Calculated properties

Rh2Cd5 (Pbam) | LDA | density of states N(E) averaged over approximately EF ± 0.4 eV 0.409 states/eV per atom
MgSc4RuGa2 (R-3m), neutral Sc vacancy (14-fold site), 32-atom simulation cell | HSE06 | density of states N(E) averaged over approximately EF ± 0.4 eV 0.381 states/eV per atom
WMoC (P-3m1), neutral Mo-on-W antisite, 24-atom cell | r2SCAN+SOC | density of states N(E) averaged over approximately EF ± 0.4 eV 0.480 states/eV per atom
rock-salt ScS, Se dopant on a S site, with 12.5% selenium | HSE06 | density of states N(E) averaged over approximately EF ± 0.4 eV 0.356 states/eV per atom